First-principles data

With LAK on r2SCAN geometries, we obtain for a Ga atom (neighbours O at 1.86, 1.88, 1.91, 1.94 and 2.07 Å; nearest metal Ga at 2.80 Å; 2.57 Å from the defect) at interstitial H (charge +1; as a hydroxyl; nearest metals Ga at 2.5 Å, Ga at 2.6 Å, Ga at 2.6 Å, Ga at 3.2 Å and Ga at 3.3 Å) in amorphous Ga2O3 (remark: such values missed their lab check; a learned potential made the glass) a gallium-71 quadrupolar coupling C_Q of -23.2 MHz and an electric field gradient asymmetry parameter of 0.57.

Calculations on AsH2Br⁻(g) → AsHBr(g) + H⁻(g) with ωB97M-V//ωB97X-D3(BJ) (remark: not checked against measurements) yield a fragmentation energy at 0 K of 3.24 eV.

Calculations on the reaction Si2H6(g) → SiH3* + SiH3* (dissociative adsorption; the two halves go to the two atoms of one dimer) at whichever two nearby dimer atoms give the lowest path (bare Si and bare Si) on clean strained-Si (001) surface (2×1, +1.5% in-plane strain) (2.44 nm² surface cell) with r2SCAN+rVV10 yield a product Si-Si bond distance (shorter of the two bonds formed) of 2.34 angstrom and a product Si-Si bond distance (longer of the two bonds formed) of 2.34 angstrom.

With HSE, we obtain for Zn at the Al position in zinc blende aluminium antimonide (in the q = -1 charge state) a distance between Zn and its 4 nearest Sb neighbours of 2.64 angstrom and a Zn–Sb bond-stretching stiffness for each of the 4 Sb atoms closest to Zn of 4.0 eV/Å².

Calculations on gaseous InHI2 (name: hydridodiiodoindium) with ωB97M-V//ωB97X-D3(BJ) yield an I 5p component of the MO emptied upon vertical ionization of 98 % and a r_rms of the orbital vacated on vertical ionisation of 2.1 angstrom.

With PBE0-D3(BJ)//ωB97X-D3(BJ), we obtain for gaseous Si(CF3)⁻ (triplet, anion of: (trifluoromethyl)silicon) (remark: the singlet is spin-contaminated, so the true gap is probably about twice this) a ΔE_elec(singlet − triplet) of 0.23 eV.

Calculations on Si substituting for Al in a stack of amorphous Al2O3 sandwiched between TaN(001) electrodes, with 4.8 nm⁻² of excess O (interface 1, 2.9 Å from the electrode's outer plane, site bound to 4 O, 8.0×10¹³ /cm²) with GGA-PBEsol (remark: one site in one model) yield a ΔN_Bader of the electrode due to the defect (positive for electrons gained) of 0.38 and an atoms-in-molecules (AIM) net charge on the silicon atom of 3.20 e.

With LDA on r2SCAN geometries, we obtain for the extrinsic SF on (0001) in hexagonal zinc metal (P6_3/mmc, #194) (remark: not checked against measurements) a fault energy per unit area of 197 mJ/m².

Calculations on hexagonal GaNiZr (P-62m, #189) (r2SCAN lattice parameters and atomic positions) with PBEsol + Boltzmann transport with a constant mean free path (remark: the same calculation in r2SCAN missed its lab check; so anisotropic that a polycrystal's value can lie far from the mean) yield a low-field ordinary Hall constant at 295 K for a field applied along the a direction (positive if hole-like) of -1.76 ×10⁻¹⁰ m³/C, a low-field ordinary Hall coeff. (295 K, B ∥ c, n-type negative) of 53.2 ×10⁻¹⁰ m³/C and a low-field ordinary Hall constant at 295 K, averaged over field directions (positive if hole-like) of 16.6 ×10⁻¹⁰ m³/C.

With B2GP-PLYP-D3(BJ)//ωB97X-D3(BJ), we obtain for the gas-phase dissociative ionization e⁻ + Ta(NtBu)(NH2)3 → Ta(NtBu)(NH2)2⁺ + NH2 + 2 e⁻ (remark: not checked against measurements) a thermodynamic threshold energy at 0 K of 10.61 eV.

With r2SCAN+rVV10, we obtain for the reaction N-H* + HfCp2Cl2 → N-Hf(C5H5)2Cl* + HCl (HfCp2Cl2 = dichlorobis(cyclopentadienyl)hafnium) on a-Si3N4 with an areal density of 4.3 per nm² for NH2 and 4.3 per nm² for NH (1.16 nm² supercell) (remark: this method missed its lab check on barriers; its edge-sharing tetrahedra may be unusually reactive; one patch of a glass that a learned potential made; the slab has a lower form) a saddle-point energy relative to the isolated reactants of -0.01 eV.

Calculations on an isolated pair of neutral B and C atoms (lowest electronic state found, relative to the separate atoms) with scalar-relativistic CCSD(T) (remark: not checked against measurements; less sure, as one determinant describes the pair poorly) yield a V(r = 0.8 Å) of 20.69 eV.

Calculations on Mo on Be's site in wurtzite BeO (P63mc) with r²SCAN (remark: the spin is unsure) yield a Mo site-projected magnetic moment inside the PAW augmentation sphere, defect charge +3 of 0.81 μ_B, a Mo site-projected magnetic moment inside the PAW augmentation sphere, defect charge +2 of 1.65 μ_B, a Mo site-projected magnetic moment inside the PAW augmentation sphere, defect charge -1 of 3.74 μ_B, a Mo site-projected magnetic moment inside the PAW augmentation sphere, defect charge -2 of 1.36 μ_B and a Mo site-projected magnetic moment inside the PAW augmentation sphere, defect charge -3 of 0.75 μ_B.

Calculations on a substitutional As atom in the top layer of Al(111) with rev-vdW-DF2 (remark: this method missed its lab check on pure metals) yield an E_form(As_Al) with respect to AsH3(g) − 3/2 H2(g) and solid Al of -0.85 eV and an energy of the impurity at this site relative to the same kind of site 4.7 Å deep (negative means more stable here) of -0.45 eV.

With GGA-PBEsol, we obtain for lanthanum and aluminum co-doped monoclinic Hf0.5Zr0.5O2 (P21/c) on 3.12% and 3.12% of cation sites respectively, with 1.56% of O sites vacant for charge compensation (fully relaxed, single Hf15Zr15LaAlO63 SQS) (remark: not checked against measurements) a shortest cell edge in the pseudocubic setting of 5.117 angstrom, a pseudocubic lattice parameter b_pc, with a_pc ≤ b_pc ≤ c_pc of 5.180 angstrom and a maximum pseudocubic lattice parameter of 5.298 angstrom.

Calculations on the electron-induced heterolytic cleavage SiF2(OH)2 → SiF(OH)2⁺ + F⁻ in the gas phase with PBE0-D3(BJ)//ωB97X-D3(BJ) (remark: not checked against measurements) yield a thermodynamic threshold energy at 0 K of 11.09 eV.